Crystal & Symmetry & Method & Result \\
\hline
monoclinic MgAu$_2$ & C2/m & r²SCAN & interband ε2 (0.5 eV) 71; interband ε2 (0.75 eV) 54; interband ε2 (1 eV) 27; interband ε2 (1.25 eV) 17; interband ε2 (1.5 eV) 14; interband ε2 (2 eV) 13 \\
YNi4ZnAl2 & R-3m & r²SCAN & interband ε2 (0.5 eV) 104; interband ε2 (0.75 eV) 58; interband ε2 (1 eV) 33; interband ε2 (1.25 eV) 27; interband ε2 (1.5 eV) 21; interband ε2 (2 eV) 13 \\
rhombohedral Sc$_4$RhZn$_2$In & R$\bar{3}$m & r²SCAN & interband ε2 (3 eV) 13; interband ε2 (5 eV) 9.2 \\
orthorhombic Pd$_2$BiSb & Pbcm & r²SCAN & interband ε2 (0.5 eV) 78; interband ε2 (0.75 eV) 61; interband ε2 (1 eV) 47; interband ε2 (1.25 eV) 36; interband ε2 (1.5 eV) 25; interband ε2 (2 eV) 13 \\
tetragonal Sc$_2$Pd$_6$B & P4/mmm & r²SCAN & interband ε2 (3 eV) 11; interband ε2 (5 eV) 7.2 \\
tetragonal LaCu$_2$SnSb & P4/nmm & r²SCAN & interband ε2 (3 eV) 16; interband ε2 (5 eV) 8.5 \\
tetragonal HfNbZn$_2$ & P4/mmm & r²SCAN & interband ε2 (0.5 eV) 74; interband ε2 (0.75 eV) 38; interband ε2 (1 eV) 28; interband ε2 (1.25 eV) 21; interband ε2 (1.5 eV) 17; interband ε2 (2 eV) 14 \\
monoclinic Pd$_3$CuTe & P2$_1$/m & r²SCAN & interband ε2 (0.5 eV) 74; interband ε2 (0.75 eV) 45; interband ε2 (1 eV) 38; interband ε2 (1.25 eV) 31; interband ε2 (1.5 eV) 24; interband ε2 (2 eV) 16 \\
Ta4Nb4Rh & I4/mmm & r²SCAN & interband ε2 (3 eV) 17; interband ε2 (5 eV) 16 \\
SrMgRu2Ge2 & P4mm & r²SCAN & interband ε2 (0.5 eV) 8.3; interband ε2 (0.75 eV) 17; interband ε2 (1 eV) 23; interband ε2 (1.25 eV) 30; interband ε2 (1.5 eV) 16; interband ε2 (2 eV) 13 \\
Sc3FeC4 & Immm & r²SCAN & interband ε2 (3 eV) 9.2; interband ε2 (5 eV) 8.0 \\
cubic GdMgNi$_4$ & F$\bar{4}$3m & r²SCAN & interband ε2 (0.5 eV) 72; interband ε2 (0.75 eV) 60; interband ε2 (1 eV) 52; interband ε2 (1.25 eV) 39; interband ε2 (1.5 eV) 29; interband ε2 (2 eV) 16 \\
tetragonal Ta$_4$ZnSi & P4/mcc & r²SCAN & interband ε2 (3 eV) 17; interband ε2 (5 eV) 9.3 \\
cubic LaPd$_4$Si$_{12}$ & Im$\bar{3}$ & r²SCAN & interband ε2 (0.5 eV) 100; interband ε2 (0.75 eV) 67; interband ε2 (1 eV) 42; interband ε2 (1.25 eV) 29; interband ε2 (1.5 eV) 20; interband ε2 (2 eV) 21 \\
YAu2Zn2Ga & P-3m1 & r²SCAN & interband ε2 (3 eV) 8.7; interband ε2 (5 eV) 6.0 \\
monoclinic ScPdAu$_4$ & C2/m & r²SCAN & interband ε2 (3 eV) 15; interband ε2 (5 eV) 8.4 \\